Calculations on gaseous HfCl4(C2H4) (name: tetrachloro(ethylene)hafnium) with ωB97X-D3(BJ) yield a Hirshfeld charge on the Hf atom of 0.61 e, a Hirshfeld charge on each Cl atom of -0.18 e and a Hirshfeld charge on the ethylene ligand of 0.10 e.
Calculations on the reaction Mg (adatom) + Ga (top layer) → Mg (top layer) + Ga (adatom) (an adatom's exchange into the top layer) on clean GaSb (110) facet (slab model with a 1.58 nm² lateral cell) with HSE06-D3(BJ)//r2SCAN+rVV10 (remark: not checked against measurements) yield a reaction energy of 0.15 eV and a reaction energy (to the product, at the best site found) of 0.05 eV.
Calculations on N(CH3)2(a) → CH3NCH2(a) + H(a) on the W(110) facet with rev-vdW-DF2 (remark: not checked against measurements) yield a reaction energy (each species adsorbed separately) of -0.93 eV.
Calculations on Si replacing N in YAl3N4 [Cm] (ordered compound, not a random alloy, Wyckoff site 2a, 4 × Al at d_avg = 2.02 Å) with r2SCAN (remark: a lower state may be missing) yield a unpaired electrons (charge -1) of 0.0.
With rev-vdW-DF2, we obtain for adsorbed Al(CH3CH(CH2)CH3)3I on the Al–Sc-terminated (111) surface of Al3Sc (remark: an adsorbate has partly split) a net Bader charge on the adsorbate of -0.85 e, a work function change on adsorption (one adsorbate per 2.03 nm²) of -0.07 eV and a highest harmonic wavenumber of the adsorbate of 3004 cm-1.
With r2SCAN on HSE06 geometries, we obtain for a Zr vacancy defect paired with an O vacancy defect in HfZrO4 [Pc] (polar orthorhombic phase, Hf and Zr in alternate (001) planes, charge -1, spin 1/2, on the O site with 1 Hf and 2 Zr at a mean 2.11 Å, about C1 symmetry, nucleus: Zr with 7 O at 2.07 to 2.27 Å, 3.79 Å from the atom with the most spin) (remark: this charge is never the stable one; the isotropic part lacks core polarization; in a test radical the isotropic part was over 25% off the all-electron value) an axial ⁹¹Zr hyperfine coupling b (A∥ = a + 2b) of -1.35 MHz.
With ωB97M-V/SMD//B3LYP-D4, we obtain for the Ge-Sn oxidation reaction of GeF3-SnH3 (a molecular model of GeSn) with aqueous peroxyacetic acid (reactants plus 3 explicit H2O, etchant conc. 1 M, multistep oxidative route) (remark: this method missed its lab check) a Gibbs energy of the reactant complex relative to the separated reactants (25 °C) of 26.0 kJ/mol, a Gibbs energy of the first intermediate relative to the separated reactants (with the bond whole, 25 °C) of 22.0 kJ/mol, a Gibbs energy of the second transition state relative to the separated reactants (Sn-O forms, Ge-Sn breaks and H transfer, 25 °C) of 56.0 kJ/mol, a Gibbs energy of the second intermediate relative to the separated reactants (with the bond broken and nothing in its place, 25 °C) of 21.9 kJ/mol, a Gibbs energy of the third transition state relative to the separated reactants (H transfer, 25 °C) of 44.0 kJ/mol and a Gibbs energy of the third intermediate relative to the separated reactants (with the bond broken and nothing in its place, 25 °C) of 14.1 kJ/mol.
With r2SCAN, we obtain for a Zn atom (bonded to 4 O; 2.70 Å from the defect) at interstitial H (charge -1; as H on metal; nearest metals Zn at 1.7 Å, Ga at 1.7 Å, Zn at 2.3 Å, Zn at 2.7 Å and Ga at 3.1 Å) in amorphous indium gallium zinc oxide with an atomic ratio of In:Ga:Zn = 4:1:1 (remark: such values missed their lab check; a learned potential made the glass; usually not the lowest form at this charge; the sign means little, as η is near 1) a quadrupole coupling C_Q of ⁶⁷Zn of -15.7 MHz and a field-gradient asymmetry η of 0.96.